Calculated properties

CCSD(T)//ωB97X-D3(BJ) gives the gas-phase dissociative ionization e⁻ + AsH(iPr) → AsH⁺ + iPr + 2 e⁻ (remark: not checked against measurements) a thermodynamic threshold energy at 0 K of 11.81 eV. B2GP-PLYP-D3(BJ)//ωB97X-D3(BJ) gives the gas-phase electron-impact dissociative ionization Zr(OH)4 + e⁻ → OH⁺ + Zr(OH)3 + 2e⁻ (remark: not checked against measurements) a thermodynamic threshold energy at 0 K of 18.33 eV. r2SCAN-D4//ωB97X-D3(BJ) gives the gas-phase dissociative ionization e⁻ + AlHFCl → AlHCl + F⁺ + 2 e⁻ (remark: not checked against measurements) a thermodynamic threshold energy at 0 K of 24.10 eV. r2SCAN-D4//ωB97X-D3(BJ) predicts that the gas-phase dissociative electron attachment e⁻ + MeNHNH2 → NHMe⁻ + NH2 (parent molecule: methylhydrazine) (remark: not checked against measurements) has a thermodynamic threshold energy at 0 K of 2.11 eV. PBE0-D3(BJ)//ωB97X-D3(BJ) gives the gas-phase DI channel e⁻ + POF → 2e⁻ + PO⁺ + F (remark: not checked against measurements) a thermodynamic threshold energy at 0 K of 14.09 eV. r2SCAN-D4//ωB97X-D3(BJ) predicts that the reaction CF3SF5(g) + e⁻ → SF5CF2(g) + F⁻(g) (parent molecule: trifluoromethylsulfur pentafluoride) (remark: not checked against measurements) has a thermodynamic threshold energy at 0 K of 1.82 eV. PBE0-D3(BJ)//ωB97X-D3(BJ) gives the gas-phase dissociative electron attachment e⁻ + GaCpMe → GaMe + Cp⁻ (remark: not checked against measurements) a thermodynamic threshold energy at 0 K of -0.43 eV. CCSD(T)//ωB97X-D3(BJ) predicts that the gas-phase dissociative electron attachment e⁻ + Si(iPr)F3 → SiF3⁻ + iPr (remark: not checked against measurements) has a thermodynamic threshold energy at 0 K of 1.66 eV. CCSD(T)//ωB97X-D3(BJ) predicts that the gas-phase dissociative electron attachment e⁻ + PtOF → PtF + O⁻ (remark: not checked against measurements; a ground state's spin is unsure) has a thermodynamic threshold energy at 0 K of 2.96 eV. PBE0-D3(BJ)//ωB97X-D3(BJ) gives the gas-phase ion-pair formation e⁻ + W(CO)4(PF3) → W(CO)3(PF3)⁻ + CO⁺ + e⁻ (remark: not checked against measurements) a thermodynamic threshold energy at 0 K of 13.88 eV. r2SCAN-D4//ωB97X-D3(BJ) gives ion-pair production in the gas phase (e + GaF2(OH) → GaF2⁺ + OH⁻ + e) (remark: not checked against measurements) a thermodynamic threshold energy at 0 K of 11.83 eV. B2GP-PLYP-D3(BJ)//ωB97X-D3(BJ) predicts that the gas-phase dissociative electron attachment e⁻ + GeMe(NH2)3 → GeMe(NH2)2 + NH2⁻ (remark: not checked against measurements) has a thermodynamic threshold energy at 0 K of 3.10 eV. PBE0-D3(BJ)//ωB97X-D3(BJ) predicts that the gas-phase DI channel e⁻ + SiF2BrI → 2e⁻ + SiFBrI⁺ + F (remark: not checked against measurements) has a thermodynamic threshold energy at 0 K of 14.07 eV. r2SCAN-D4//ωB97X-D3(BJ) gives the dissociative (e,2e) reaction of gas-phase WS leading to S⁺ and atomic W (remark: not checked against measurements; includes a large, rough spin-orbit shift; a ground state's spin is unsure) a thermodynamic threshold energy at 0 K of 15.10 eV. r2SCAN-D4//ωB97X-D3(BJ) predicts that the gas-phase dissociative electron attachment e⁻ + SiCl3(NHMe) → SiCl3 + NHMe⁻ (remark: not checked against measurements) has a thermodynamic threshold energy at 0 K of 3.83 eV. CCSD(T)//ωB97X-D3(BJ) gives the gas-phase dissociative electron attachment e⁻ + CoF → Co + F⁻ (remark: not checked against measurements; a ground state's spin is unsure) a thermodynamic threshold energy at 0 K of 1.48 eV. ωB97M-V//ωB97X-D3(BJ) predicts that the gas-phase dissociative electron attachment e⁻ + GaCl2(SMe) → GaCl(SMe)⁻ + Cl (remark: not checked against measurements) has a thermodynamic threshold energy at 0 K of 1.60 eV. r2SCAN-D4//ωB97X-D3(BJ) predicts that the gas-phase ion-pair formation e⁻ + HfCp2Me → HfCp2⁺ + CH3⁻ + e⁻ (remark: not checked against measurements) has a thermodynamic threshold energy at 0 K of 8.52 eV. r2SCAN-D4//ωB97X-D3(BJ) predicts that the gas-phase DI channel e⁻ + TiF3Cl → 2e⁻ + TiF3⁺ + Cl (remark: not checked against measurements) has a thermodynamic threshold energy at 0 K of 13.43 eV. PBE0-D3(BJ)//ωB97X-D3(BJ) predicts that electron-impact ion-pair formation from gas-phase BH(CO) producing BH⁻ and CO⁺ (remark: not checked against measurements) has a thermodynamic threshold energy at 0 K of 16.19 eV. B2GP-PLYP-D3(BJ)//ωB97X-D3(BJ) predicts that the gas-phase ion-pair formation e⁻ + Ir(acac)(CO)2 → Ir(CO)2⁺ + acac⁻ + e⁻ (acac: acetylacetonato) (remark: not checked against measurements; a ground state's spin is unsure) has a thermodynamic threshold energy at 0 K of 10.49 eV. CCSD(T)//ωB97X-D3(BJ) predicts that the gas-phase dissociative electron attachment e⁻ + SiF2(SMe) → SiF(SMe)⁻ + F (remark: not checked against measurements) has a thermodynamic threshold energy at 0 K of 4.08 eV. ωB97M-V//ωB97X-D3(BJ) gives the gas-phase dissociative ionization e⁻ + SMe → H2CS + H⁺ + 2 e⁻ (parent molecule: methanethiyl radical) (remark: not checked against measurements) a thermodynamic threshold energy at 0 K of 15.68 eV. CCSD(T)//ωB97X-D3(BJ) predicts that the gas-phase dissociative electron attachment e⁻ + tBuNHNH2 → (CH3)2CNHNH2⁻ (as loosely held pieces) + CH3 (parent molecule: tert-butylhydrazine) (remark: not checked against measurements) has a thermodynamic threshold energy at 0 K of 1.87 eV. ωB97M-V//ωB97X-D3(BJ) gives the gas-phase dissociative electron attachment e⁻ + PhEt → Ph⁻ + C2H5 (parent molecule: ethylbenzene) (remark: not checked against measurements) a thermodynamic threshold energy at 0 K of 3.22 eV. PBE0-D3(BJ)//ωB97X-D3(BJ) gives the gas-phase DEA reaction OsOF2 + e⁻ → OsOF⁻ + F (remark: not checked against measurements) a thermodynamic threshold energy at 0 K of 2.10 eV. ωB97M-V//ωB97X-D3(BJ) predicts that the reaction CF2I(g) + e⁻ → CF2(g) + I⁻(g) (remark: not checked against measurements) has a thermodynamic threshold energy at 0 K of -2.30 eV. PBE0-D3(BJ)//ωB97X-D3(BJ) gives the gas-phase ion-pair formation e⁻ + Cu(acac)(SMe2) → Cu(acac)⁻ + Me2S⁺ + e⁻ (acac: acetylacetonato) (remark: not checked against measurements) a thermodynamic threshold energy at 0 K of 9.39 eV. ωB97M-V//ωB97X-D3(BJ) gives the gas-phase dissociative ionization e⁻ + CH2FCH=CH2 → C2H3 + CH2F⁺ + 2 e⁻ (parent molecule: 3-fluoropropene) a thermodynamic threshold energy at 0 K of 13.29 eV. r2SCAN-D4//ωB97X-D3(BJ) predicts that the W(O)H + H⁺ + 2e⁻ channel in the electron ionization of gas-phase W(O)H2 (remark: not checked against measurements) has a thermodynamic threshold energy at 0 K of 16.88 eV. r2SCAN-D4//ωB97X-D3(BJ) predicts that the gas-phase dissociative ionization e⁻ + c-C3F6O → C3F5O⁺ (SMILES FC(F)(F)[C]1OC1(F)F) (rearranged) + F + 2 e⁻ (parent molecule: hexafluoropropylene oxide) has a thermodynamic threshold energy at 0 K of 13.43 eV. B2GP-PLYP-D3(BJ)//ωB97X-D3(BJ) gives the gas-phase dissociative electron attachment e⁻ + InMeI2 → InMeI + I⁻ (remark: not checked against measurements) a thermodynamic threshold energy at 0 K of -0.06 eV.